HSE06+D3 predicts that SeO₂ (P2₁2₁2₁, no. 19) (window: 700 1400) has a position of the strongest Raman peak between 700 and 1400 cm⁻¹ (HSE06) of 925 cm⁻¹, a Raman scattering efficiency of the strongest peak in the 700–1400 cm⁻¹ range (HSE06) of 659.1 10⁻⁹ per cm and steradian, a sum of HSE06 scattering efficiencies of all Raman peaks from 700 to 1400 cm⁻¹ excluding longitudinal optical phonons of 686.9 10⁻⁹ per cm and steradian, an area of the most intense Raman band in the 700–1400 cm⁻¹ range as a percentage of the full-spectrum area (HSE06) of 30 % and a frequency of the highest optical mode at Γ calculated with the HSE06 hybrid functional, neglecting LO–TO splitting of 1005 cm⁻¹.